With WC, we obtain for SrCaAu4O8 [I-4, #82] (remark: doubtful: it includes the strain energy of another functional's geometry) a SrAu2O4–CaAu2O4 mixing energy (I41/a endmembers as reference) of 3.121 meV per atom.